DFT results

| crystal | symmetry | lab value | functional | enthalpy of formation [eV atom⁻¹] |
|---|---|---|---|---|
| H2 O2 V1 | P-3m1, trigonal | - | DFT (r2SCAN) | -1.52 |
| aluminum thallium sulfate (TlAl(SO4)2) | R-3m, rhombohedral | - | r2SCAN+rVV10 | -1.85 |
| Al2 Tc1 | P6422, hexagonal | - | DFT (r2SCAN) | -0.48 |
| Ga9 Gd2 Os2 Ru3 | I4mm, tetragonal | - | DFT (r2SCAN) | -0.48 |
| Cu2 Mn1 O4 | P21/c, monoclinic | - | DFT (r2SCAN) | -1.25 |
| Mg1 Rh2 Tl1 | I4/mmm, tetragonal | - | DFT (r2SCAN) | -0.29 |
| hafnium(IV) fluoride (HfF4) | I4/mmm, tetragonal | HfF4 (monoclinic, C2/c): formation enthalpy -461.4 kcal/mol, or -4.002 eV/atom (298 K) | DFT (r2SCAN) | -3.94 |
| O6 Sc1 Ta1 Yb2 | P21/c, monoclinic | - | DFT (PBE) | -3.15 |
| Ag1 Ge1 Li3 | P63mc, hexagonal | - | r2SCAN+rVV10 | -0.26 |
| As1 Ir1 Sb1 | P21/c, monoclinic | - | r2SCAN+rVV10 | -0.52 |
| P2 Se6 Sr2 | P21/c, monoclinic | - | HSEsol | -1.11 |
| Na3Mn2Si2O8 | P1 | - | DFT (PBE) | -2.08 |